First-principles data

compound & system & functional & remark & result \\
\hline
O vacancy with added N near the amorphous SiO$_2$/amorphous InGaZnO$_4$ interface & 0.7 Å into the amorphous InGaZnO4 from interface 2 & r2SCAN & one site in one model; a metastable level in HSE06; the glass itself may hold the carrier; the same calculation in HSE06 missed its lab check & thermodynamic transition level ε(+1/0) relative to the valence band maximum of amorphous InGaZnO$_4$ 0.94 eV; thermodynamic transition level ε(0/-1) relative to the valence band maximum of amorphous InGaZnO$_4$ 1.04 eV \\
O vacancy with added S near the amorphous Al$_2$O$_3$/amorphous InGaZnO$_4$ interface & 0.6 Å into the amorphous Al2O3 from interface 1 & TASK & one site in one model; a metastable level in HSE06; the passivant doesn't stay bonded at the defect; includes a wider rearrangement of the stack; its depth differs with its charge; the same calculation in HSE06 missed its lab check & thermodynamic transition level ε(+4/+3) relative to the valence band maximum of amorphous InGaZnO$_4$ 1.63 eV \\